Computed values

DFT-r2SCAN run on wurtzite ZnS, under uniaxial strain of +2.4% in the [11-20] direction, other dimensions fixed finished: average nearest-neighbour interatomic distance = 2.348 Å, shortest bond length from S to its first coordination sphere = 2.348 Å, longest S–X distance (X = first-shell neighbor) = 2.357 Å
DFT-r2SCAN run on TaWGeSi₃ in P4mm, +1.6% biaxial (100) strain at constant perpendicular cell length finished: average nearest-neighbour interatomic distance = 2.666 Å, shortest bond length from Ta to its first coordination sphere = 2.685 Å, longest Ta–X distance (X = first-shell neighbor) = 2.788 Å
DFT-r2SCAN run on CaHgBr₂ in R-3m, in the CaHgI₂ lattice finished: average nearest-neighbour interatomic distance = 3.322 Å, mean Br-site bond distance (CN = 3) = 2.966 Å
DFT-r2SCAN run on VSi₂ in Fddd, -1.5% biaxial (100) strain at constant perpendicular cell length finished: average nearest-neighbour interatomic distance = 2.427 Å, shortest bond length from V to its first coordination sphere = 2.448 Å, longest V–X distance (X = first-shell neighbor) = 2.653 Å
DFT-HSE06 run on CdSe in R3m, under uniaxial strain of -3% in the [1-100] direction, other dimensions fixed finished: average nearest-neighbour interatomic distance = 2.629 Å, shortest bond length from Se to its first coordination sphere = 2.628 Å, longest Se–X distance (X = first-shell neighbor) = 2.641 Å
DFT-r2SCAN run on Hf2RuAu in Fm-3m, on the lattice of Hf2RuCu finished: average nearest-neighbour interatomic distance = 2.799 Å, mean Au-site bond distance (CN = 8) = 2.799 Å
DFT-r2SCAN run on BaScPd₂Ga₂ in P-3m1, in the BaYPd₂Ga₂ lattice finished: average nearest-neighbour interatomic distance = 2.840 Å, mean Sc-site bond distance (CN = 12) = 2.948 Å
DFT-r2SCAN run on Rh7Ga in Fm-3m, on the lattice of Co7Ga finished: average nearest-neighbour interatomic distance = 2.510 Å, mean Rh-site bond distance (CN = 12) = 2.510 Å
DFT-HSE06 run on Sr2LaTaO6 in C2/m, on the lattice of Ba2LaTaO6 finished: average nearest-neighbour interatomic distance = 2.176 Å, mean Sr-site bond distance (CN = 5) = 2.646 Å
DFT-r2SCAN run on TiMo₂Ru in I4/mmm, in the TiTa₂Ru lattice finished: average nearest-neighbour interatomic distance = 2.728 Å, mean Mo-site bond distance (CN = 14) = 2.950 Å
DFT-PBEsol run on SrMg₅ in P6/mmm, in the SrIn₅ lattice finished: average nearest-neighbour interatomic distance = 3.129 Å, d_avg (Mg site to first-shell neighbours) = 3.340 Å
DFT-PBEsol run on SrPt2Hg3 in P6/mmm, on the lattice of SrPt2Zn3 finished: average nearest-neighbour interatomic distance = 2.689 Å, mean Hg-site bond distance (CN = 8) = 2.674 Å
DFT-r2SCAN run on tetragonal MnN, +2.4% biaxial (001) strain at constant perpendicular cell length finished: average nearest-neighbour interatomic distance = 2.072 Å, shortest bond length from Mn to its first coordination sphere = 2.072 Å, longest Mn–X distance (X = first-shell neighbor) = 2.155 Å
DFT-r2SCAN run on Ba₄Pt₂ZnCuSb₄ in Imm2, under uniaxial strain of -3% in the [001] direction, other dimensions fixed finished: average nearest-neighbour interatomic distance = 2.874 Å, shortest bond length from Sb to its first coordination sphere = 2.580 Å, longest Sb–X distance (X = first-shell neighbor) = 2.682 Å
DFT-r2SCAN run on MgYLu2O in P4/mmm, on the lattice of MgYSc2O finished: average nearest-neighbour interatomic distance = 2.473 Å, mean Lu-site bond distance (CN = 2) = 2.260 Å
DFT-r2SCAN run on AgY₂Sc in P4/mmm, in the MgY₂Sc lattice finished: average nearest-neighbour interatomic distance = 3.282 Å, mean Ag-site bond distance (CN = 12) = 3.371 Å
DFT-r2SCAN run on Ga₇P₅As₂ in R3m, in the Al₇P₅As₂ lattice finished: average nearest-neighbour interatomic distance = 2.383 Å, mean Ga-site bond distance (CN = 4) = 2.397 Å
DFT-r2SCAN run on Sr₂ZnGa₃Al₄ in P-4m2, in the La₂ZnGa₃Al₄ lattice finished: average nearest-neighbour interatomic distance = 2.709 Å, mean Sr-site bond distance (CN = 16) = 3.388 Å
DFT-r2SCAN run on α-B, under uniaxial strain of +1.5% in the [11-20] direction, other dimensions fixed finished: average nearest-neighbour interatomic distance = 1.724 Å, shortest bond length from B to its first coordination sphere = 1.669 Å, longest B–X distance (X = first-shell neighbor) = 2.073 Å
DFT-r2SCAN run on Cs₂MoO₂S₂ in C2/c, -3.6% biaxial (001) strain at constant perpendicular cell length finished: average nearest-neighbour interatomic distance = 2.234 Å, shortest bond length from Cs to its first coordination sphere = 2.983 Å, longest Cs–X distance (X = first-shell neighbor) = 3.031 Å
r2SCAN+rVV10 run on AlSnTe₃ in P-31m, +2% biaxial (0001) strain at constant perpendicular cell length finished: average nearest-neighbour interatomic distance = 2.796 Å, shortest bond length from Te to its first coordination sphere = 2.791 Å, longest Te–X distance (X = first-shell neighbor) = 2.874 Å
DFT-r2SCAN run on MgGa₄P₄S in R3m, in the CdGa₄P₄S lattice finished: average nearest-neighbour interatomic distance = 2.374 Å, mean Mg-site bond distance (CN = 4) = 2.473 Å
DFT-r2SCAN run on CdHfSb in P4/nmm, in the ZnHfSb lattice finished: average nearest-neighbour interatomic distance = 2.796 Å, mean Cd-site bond distance (CN = 9) = 2.993 Å
DFT-r2SCAN run on Ga₃P₂As in Pmm2, in the In₃P₂As lattice finished: average nearest-neighbour interatomic distance = 2.566 Å, mean Ga-site bond distance (CN = 4) = 2.587 Å